Computed values

Compound	Space group	Case	Functional	Result
hexagonal LaGa₃	P6₃/mmc, hexagonal	neutral missing lanthanum atom (VLa), 24 atoms per supercell	HSE06	density of states within about 0.4 eV of the Fermi level 0.342 states/eV per atom
monoclinic TaW₂MoS₈	Cm, monoclinic	-	r2SCAN	density of states within about 0.4 eV of the Fermi level 0.238 states/eV per atom
Zn3GeSb4	I-42m	neutral C interstitial, 32-atom cell	HSE12	density of states within about 0.4 eV of the Fermi level 0.267 states/eV per atom
tetragonal CoPtNiAl₃	P4/mmm, tetragonal	silver incorporated on the platinum sublattice (AgPt), 1 out of 8	PET-OMAD-S (machine-learned potential)	substitution energy 1.7 eV